Calculated properties

With PET-MAD-S 1.6 (machine-learned potential), we obtain for indium substituting for zinc (site 1 of 3) in hexagonal La-Pt-Zn compound LaPt2Zn (P63/mmc) (1 of 6 replaced) a substitution energy of 0.46 eV.